Calculated properties

crystal, symmetry, system, functional, remark, result
dissociation of adsorbed Mo(N(CH3)2)3 into adsorbed Mo(N(CH3)2)2 and N(CH3)2 on Si-terminated Mo5Si3(110), -, -, rev-vdW-DF2, this method puts whole depositions too far uphill, reaction energy at infinite separation of the adsorbed species -1.16 eV
Si0.5Ge0.5(100)-(2×1) with the dangling bond of every dimer atom saturated by one H, -, "Cl atom (in AlCl2; bonded to Al; one of 2 alike) of the adsorbed product of the step Si-H* + AlCl3 → Si-AlCl2* + HCl, coverage 0.82 per nm²", PBEsol ΔSCF on r²SCAN+rVV10 geometries, not checked against measurements; one random arrangement of the alloy; the product may have lower forms, chemical shift ΔEb of the chlorine 2p3/2 binding energy relative to chlorine bonded to aluminum in AlCl3 vapour -2.30 eV
"hydroxylated β-Ga2O3(010), with 5.8 terminal OH and 5.8 bridging OH per nm²", -, "F atom (bonded to Mo, and to Ga of the surface; one of 3 alike) of intact adsorbed MoF6, coverage 0.73 per nm²", r²SCAN ΔSCF on r²SCAN+rVV10 geometries, "not checked against measurements; at best metastable, as a reacted form is lower; a bond of the surface opens", chemical shift ΔEb of the fluorine 1s binding energy relative to fluorine bonded to molybdenum in MoF6 vapour -2.61 eV; initial-state contribution to the F 1s core-level shift relative to F bonded to Mo in gas-phase MoF6 -1.37 eV; final-state contribution to the F 1s core-level shift relative to F bonded to Mo in gas-phase MoF6 -1.24 eV
F transfer from adsorbed NiF2 to the Ni/Si-terminated NiSi(010) surface (unit cell with b < a < c) to give NiF* and F*, -, -, rev-vdW-DF2, -, "Ni-F bond length in the transition state (breaking bond) 2.09 Å; transition-state imaginary-mode wavenumber with immobile slab atoms, sign dropped 66 1/cm; total net Bader charge of the adsorbed species in the TS geometry -1.15 e; E_ZPE(TS) − E_ZPE(IS) -0.01 eV"
reaction AlH3(N(CH3)3)* → AlH2(N(CH3)3)* + H* on Al/Ir-terminated IrAl(110) precovered with 6.8 Cl per nm², -, 1.02 nm² cell, r²SCAN+rVV10//rev-vdW-DF2, the same calculation in rev-vdW-DF2 missed its lab check on clean surfaces' barriers; the saddle has no imaginary mode on a rigid slab; any barrier to entering the layer is left out, transition-state energy referenced to the vapor-phase reactant -3.61 eV
Al(OH)2(H2O)–OAl(OH)2(H2O) in an aqueous environment, -, before any attack on the bond shown by the dash, B3LYP-D4/C-PCM, -, aluminum–oxygen separation along the bond to the leaving group 1.843 Å
AlH(CH3) adsorbed on the CO-precovered Al-terminated RuAl(100) surface (11.2 CO/nm²), -, 1.07 nm² cell, RPBE//rev-vdW-DF2, "the same calculation in rev-vdW-DF2 missed its lab check on clean surfaces; the layer rearranges into a higher form than its reference, and a lower one may exist; an adsorbed state may be short-lived", formation energy using bulk aluminum and the gas-phase CH4 molecule as references 1.85 eV
elementary step SiH2I2* → SiH2I* + I* on the Si termination of TaSi2(10-12) at 9.2 nm⁻² Cl precoverage, -, 1.53 nm² cell, harmonic transition-state theory on RPBE//rev-vdW-DF2, "the surface itself rearranges; the layer rearranges into a lower form than its reference; it may split as it lands; the layer has a lower arrangement that the search missed; the barrier may be too high, as the path starts above the reactants' lowest state; counts from the reactant's rearranged layer; the top may be too high, as its layer is in a higher form than the reactant's; may include a further rebuilding of the surface; the layer is metastable; DFT didn't follow the whole path; the reactant is unbound in this method, so this means little", base-10 logarithm of the forward reaction rate constant in s⁻¹ at 200 °C -28.7; base-10 logarithm of the forward reaction rate constant in s⁻¹ at 300 °C -21.7; base-10 logarithm of the forward reaction rate constant in s⁻¹ at 400 °C -16.7
amorphous SiO2 film on amorphous InGaZnO4, -, "O atom (bonded to 1 Ga at 1.89 Å, 1 Zn at 2.07 Å and 1 In at 2.07 Å; 2.8 Å from the defect's centre; 2.5 Å into the amorphous InGaZnO4 from the interface) at an O vacancy with added N (charge -1; at the interface) in a stack", PBEsol ΔSCF on HSE06 geometries, atoms' shifts narrowly missed their lab check; one small model of the interface; includes a wider rearrangement of the stack, XPS binding-energy shift of O 1s from the same atom's defect-free value -0.41 eV; initial-state term of ΔEB(O 1s) relative to the same atom in the defect-free model -0.27 eV; final-state component of the O 1s CLS vs. the same atom in the defect-free cell -0.14 eV
"SrO-terminated tetragonal SrTiO3 (001), bare before modification, with 5.0 O/nm² substituted by 2 Cl each", -, 1.21 nm² cell, rev-vdW-DF2//r²SCAN+rVV10, "a rebuilt layer, which a real surface needn't reach", "vacuum level offset between the modified and unmodified surfaces (modified minus unmodified), referenced to the bulk-like region of the slab 3.26 eV"
zinc-blende GaAs, F-43m, "(H_i + Si_Ga) complex, charge +1, spin 1/2, about C3v symmetry, nucleus: As with 1 H at 1.86 Å and 3 Ga at 2.43 Å, with the most spin", DD-PBE0 on HSE06 geometries, this charge is never the stable one, CQ(⁷⁵As) 98.5 MHz; spin density integrated over the atom's Voronoi cell 0.431 electrons
"metal-insulator-metal stack (amorphous Al2O3, TiN(001) electrodes, O excess of 5.2 atoms/nm²)", -, O atom (bonded to 3 Al at 1.87 to 1.93 Å and 1 Ti at 2.20 Å; bonded to the added Al; 2.1 Å into the amorphous Al2O3 from the electrode's outer plane) at Al on N's site (2.1 Å into the amorphous Al2O3 from the electrode's outer plane) in a stack, r2SCAN meta-GGA, "one small model of the interface; the stack has a lower, rebuilt form; includes a wider rearrangement of the stack; atoms move off their sites", ground-state Bader charge of O -1.68 e; increase in electron population on the core-hole atom from states within about 1 eV of the Fermi energy 0.00
"In2O3:Br (Ia-3, [Br] = 4.8×10²⁰ cm⁻³, 1.04% of O sites)", -, "periodic array of neutral dopants, at the undoped r2SCAN lattice, no spin-orbit coupling", LAK on r²SCAN geometries, the same calculation in HSE06 missed its lab check, "ΔEBM (pristine host, rigid-band model, equal electron density) 0.821 eV; optical mass m_opt of the unperturbed host bands filled to the same electron concentration 0.335 m_e; bare plasma energy for the same number of electrons in the rigid bands of the undoped host 1.40 eV"
clean bixbyite-type In2O3(111) surface, -, "band of the antisymmetric Mo-O stretch of O bonded to In and Mo (2 modes per cell) at the reacting site after the step MoO2Cl2 → MoO2Cl* + Cl*, 1.8 nm² cell", r²SCAN+rVV10, "other bonds also changed, which the equation doesn't show; noisy force constants; the product may have lower forms", Cartesian force constant of the bonded pair projected onto the bond axis 38.7 eV/Å²
Si3N4/GaN (polar faces), -, N atom (bonded to 3 Si at 1.71 to 1.77 Å; 3.6 Å from the defect's centre; 5.3 Å into the amorphous Si3N4 from the interface at the N face (000-1) of GaN) at an N vacancy (charge +1; 3.7 Å into the amorphous Si3N4 from the interface at the Ga face (0001) of GaN) in a stack, r²SCAN ΔSCF on HSE06 geometries, atoms' shifts narrowly missed their lab check; one small model of the interface; includes a wider rearrangement of the stack; a lower structure may be missing, XPS binding-energy shift of N 1s from the same atom's defect-free value 0.07 eV
reaction HOCl + SiH4 → HCl + SiH3(OH) in aqueous solution, -, "undissociated molecules at 1 mol/L in pure water, no explicit solvent", ωB97M-V/SMD//B3LYP-D4, checked against only a few measurements, "Gibbs free energy of reaction at 25 °C -327.8 kJ/mol; reaction energy (electronic, no ZPE or thermal corrections) -335.4 kJ/mol"